Calculated properties

Task: estimate the DFT (r2SCAN) result for hexagonal ZnO (P63mc) with In substituting for 2.78% of the Zn atoms (1.2×10²¹ cm⁻³) (r2SCAN cell size and shape kept as before doping, periodically spaced neutral dopants, local point group 3m) (remark: not checked against measurements).
Answer: mean nearest-neighbour distance of indium 2.066 angstrom, d_min(In–NN) 2.062 angstrom, largest distance from In to a nearest neighbor 2.079 angstrom, displacement of the In atom from its ideal lattice site 0.02 angstrom and average bond length of the replaced host atom before doping 1.973 angstrom

Q: What does DFT (r2SCAN) give for β-Ga2O3 (C2/m) with In on 4.17% of the Ga sites (1.6×10²¹ cm⁻³) (periodic array of neutral dopants, site beside 6 O, at the undoped r2SCAN lattice, site symmetry m) (remark: not checked against measurements)?
A: The mean nearest-neighbour distance of indium is 2.127 angstrom, the d_min(In–NN) is 2.064 angstrom, the largest distance from In to a nearest neighbor is 2.189 angstrom, the displacement of the In atom from its ideal lattice site is 0.05 angstrom, the average bond length of the replaced host atom before doping is 1.998 angstrom and the average relative change in lattice parameter for an unconstrained cell is 0.451 %.

Task: estimate the DFT (r2SCAN) result for the 3C polytype of SiC (F-43m) in which indium substitutes for 0.926% of the silicon atoms (4.5×10²⁰ dopants per cm³) (r2SCAN cell size and shape kept as before doping, periodically spaced neutral dopants, local point group -43m) (remark: not checked against measurements).
Answer: mean nearest-neighbour distance of indium 2.128 angstrom, displacement of the In atom from its ideal lattice site 0.00 angstrom, magnetic moment per dopant atom 0.16 μ_B and average bond length of the replaced host atom before doping 1.887 angstrom

Task: estimate the DFT (r2SCAN) result for SiGe (F-43m) at a substitutional In doping level of 2.2×10²⁰ cm⁻³ (Ge-site dopant fraction x = 0.926%) (ordered alloy, neutral dopants in a periodic supercell, undoped r2SCAN lattice parameters, -43m site symmetry) (remark: not checked against measurements).
Answer: mean nearest-neighbour distance of indium 2.519 angstrom, displacement of the In atom from its ideal lattice site 0.00 angstrom and average bond length of the replaced host atom before doping 2.402 angstrom

Q: What does DFT (r2SCAN) give for Si3Ge in the P-4m2 structure with 0.694% substitution of Si by In (2.5×10²⁰ cm⁻³) (ordered alloy, periodic array of neutral dopants, site beside 2 Si and 2 Ge, at the undoped r2SCAN lattice, site symmetry mm2) (remark: not checked against measurements; another form is close in energy, and other methods may prefer it)?
A: The mean nearest-neighbour distance of indium is 2.540 angstrom, the d_min(In–NN) is 2.520 angstrom, the largest distance from In to a nearest neighbor is 2.560 angstrom, the displacement of the In atom from its ideal lattice site is 0.03 angstrom, the average bond length of the replaced host atom before doping is 2.379 angstrom and the average relative change in lattice parameter for an unconstrained cell is 0.099 %.

Task: estimate the DFT (r2SCAN) result for Si3Ge in the P-4m2 structure with 6.25% substitution of Ge by In (7.5×10²⁰ cm⁻³) (ordered alloy, neutral dopants in a periodic supercell, undoped r2SCAN lattice parameters, -42m site symmetry) (remark: not checked against measurements).
Answer: mean nearest-neighbour distance of indium 2.523 angstrom, displacement of the In atom from its ideal lattice site 0.00 angstrom and average bond length of the replaced host atom before doping 2.396 angstrom

Task: estimate the DFT (r2SCAN) result for ZnO (P63mc) with In on 2.08% of the Zn sites (8.8×10²⁰ cm⁻³) (periodic array of neutral dopants, at the undoped r2SCAN lattice, site symmetry 3m) (remark: not checked against measurements).
Answer: mean nearest-neighbour distance of indium 2.067 angstrom, d_min(In–NN) 2.063 angstrom, largest distance from In to a nearest neighbor 2.078 angstrom, displacement of the In atom from its ideal lattice site 0.01 angstrom and average bond length of the replaced host atom before doping 1.973 angstrom

Task: estimate the DFT (r2SCAN) result for indium-doped silicon (Fd-3m) with a substitutional dopant concentration of 9.2×10²⁰ cm⁻³ (1.85 at.%) (r2SCAN cell size and shape kept as before doping, periodically spaced neutral dopants, local point group -43m) (remark: not checked against measurements).
Answer: mean nearest-neighbour distance of indium 2.512 angstrom, displacement of the In atom from its ideal lattice site 0.00 angstrom and average bond length of the replaced host atom before doping 2.357 angstrom